Calculated properties

Task: estimate the r2SCAN ΔSCF result for the nearest metal to an H on metal at an O vacancy holding one H (charge +1) in amorphous oxide of Ga and Zn in the atomic ratio 1:1 (remark: not checked against measurements; a learned potential made the glass; without the cell's charged background, about 0.2 eV higher per unit of positive charge; some sites include a lasting rearrangement of the glass).
Answer: core-level Zn 2p binding-energy shift (relative to its element's mean in the defect-free film, mean over 4 sites where that is Zn) 0.10 eV, core-level Zn 2p binding-energy shift (relative to its element's mean in the defect-free film, lowest of 4 sites where that is Zn) -0.01 eV and core-level Zn 2p binding-energy shift (relative to its element's mean in the defect-free film, highest of 4 sites where that is Zn) 0.29 eV

Task: estimate the HSE06 ΔSCF on r2SCAN geometries result for a Zn atom (with a share of the trapped electrons; neighbours O at 2.02, 2.04 and 2.13 Å; nearest metal In at 2.61 Å; 1.7 Å from the defect) at an O vacancy holding one H (charge -1; as H on metal; the missing O was bonded to 3 In and 1 Zn; nearest metals Zn at 1.7 Å, In at 2.0 Å, In at 2.3 Å, In at 2.3 Å and Zn at 3.0 Å) in amorphous InGaZnO4 (remark: not checked against measurements; a learned potential made the glass; it may ionize in a larger cell; metals trap two of the electrons, and in HSE06 such forms are almost never as stable as charge +1; without the cell's charged background, about 0.2 eV higher per unit of positive charge).
Answer: core-level Zn 2p binding-energy shift (relative to its element's mean in the defect-free film) -0.21 eV

Task: estimate the HSE06 ΔSCF on r2SCAN geometries result for a Zn atom (neighbours O at 1.91, 1.96 and 2.02 Å; H at 1.65 Å; nearest metal Zn at 3.01 Å; 1.65 Å from the defect) at an O vacancy holding two H (charge 0; as two H on metals; the missing O was bonded to 4 Zn; nearest metals Zn at 1.9 Å, Zn at 2.0 Å, Zn at 2.1 Å, Zn at 2.1 Å and Zn at 3.7 Å) in amorphous InGaZnO_x (In/Ga/Zn molar ratio 1/1/4) (remark: not checked against measurements; a learned potential made the glass; includes a lasting rearrangement of the glass).
Answer: core-level Zn 2p binding-energy shift (relative to its element's mean in the defect-free film) -0.21 eV

Task: estimate the r2SCAN ΔSCF result for a Zn atom (neighbours O at 1.92, 1.92 and 2.05 Å; H at 1.63 Å; nearest metal Zn at 2.60 Å; 1.63 Å from the defect) at an O vacancy holding one H (charge -1; as H on metal; the missing O was bonded to 4 Zn; nearest metals Zn at 1.6 Å, Zn at 1.8 Å, Zn at 1.9 Å, Zn at 2.1 Å and Zn at 2.9 Å) in amorphous oxide of Ga and Zn in the atomic ratio 1:2 (remark: not checked against measurements; a learned potential made the glass; it may ionize in a larger cell; metals trap two of the electrons, and in HSE06 such forms are almost never as stable as charge +1; without the cell's charged background, about 0.2 eV higher per unit of positive charge).
Answer: core-level Zn 2p binding-energy shift (relative to its element's mean in the defect-free film) -0.12 eV

Task: estimate the r2SCAN ΔSCF result for a Zn atom (neighbours O at 1.97, 2.04 and 2.12 Å; H at 1.58 Å; nearest metal Zn at 2.78 Å; 1.58 Å from the defect) at an O vacancy holding two H (charge 0; as two H on metals; the missing O was bonded to 1 Ga and 3 Zn; nearest metals Ga at 1.9 Å, Zn at 2.0 Å, Zn at 2.0 Å, Zn at 2.3 Å and Ga at 3.4 Å) in amorphous InGaZnO_x (In/Ga/Zn molar ratio 1/3/6) (remark: not checked against measurements; a learned potential made the glass).
Answer: core-level Zn 2p binding-energy shift (relative to its element's mean in the defect-free film) 0.87 eV

Q: What does HSE06 ΔSCF on r2SCAN geometries give for a Zn atom (neighbours O at 1.89, 1.96, 2.03 and 2.20 Å; nearest metal Zn at 2.76 Å) in amorphous InGaZnO_x (In/Ga/Zn molar ratio 2/1/1) (defect-free, quenched sample 4) (remark: not checked against measurements; a learned potential made the glass)?
A: The core-level Zn 2p binding-energy shift (relative to its element's mean in the defect-free film) is 0.08 eV.

Task: estimate the r2SCAN ΔSCF result for the F-N pair (FO–NO) in ZnO (charge 0, atom: Zn with 1 N at 1.88 Å, 2 O at 1.96 Å and 1 F at 2.32 Å, 1.9 Å from the defect) (remark: such values missed their lab check, which had only other elements).
Answer: core-level Zn 2p binding-energy shift (relative to the perfect crystal) -0.02 eV, initial-state part of the Zn 2p shift (relative to the perfect crystal) 0.29 eV and final-state (screening) part of the Zn 2p shift (relative to the perfect crystal) -0.31 eV

Q: What does HSE06 ΔSCF on r2SCAN geometries give for a Zn atom (neighbours O at 1.91, 1.94 and 2.01 Å; H at 1.68 Å; nearest metal Zn at 2.91 Å; 1.68 Å from the defect) at interstitial H (charge -1; as H on metal; nearest metals Zn at 1.7 Å, In at 2.0 Å, In at 2.8 Å, In at 3.0 Å and Zn at 3.1 Å) in amorphous InGaZnO_x (In/Ga/Zn molar ratio 5/1/6) (remark: not checked against measurements; a learned potential made the glass; usually not the lowest form at this charge; without the cell's charged background, about 0.2 eV higher per unit of positive charge)?
A: The core-level Zn 2p binding-energy shift (relative to its element's mean in the defect-free film) is -0.11 eV.